OsAl in Pm-3m, tungsten on the aluminum site by RPBE on r2SCAN geometries (remark: not checked against measurements) => solution energy (against bulk W and bulk Al) 0.13 eV